Computed values

According to r²SCAN+rVV10, a full inhibitor layer of (dimethylamino)dimethyl(octyl)silane (bound by SiMe2(nOct)(NMe2) → SiC12H28N* + ½ H2) on clean (0001) facet of Ru (1.57 nm² supercell, coverage of 1.9 molecules/nm²) (remark: a molecule has in effect broken; other bonds change too) has a maximum gap diameter in the layer after loss of its most weakly bound molecule of 2.0 Å.